Calculated properties

Crystal, Space group, Case, Theory, Remark, Result
In2Ni3Te2, No. 12, +1% biaxial strain in the (100) plane, PET-OMAD-S (machine-learned potential), -, V/N 19.1 Å3/atom
Ag2CdGeS3Te, No. 7, -, r²SCAN, doubtful, hole conductivity effective mass (directional harmonic mean) 0.391 m_0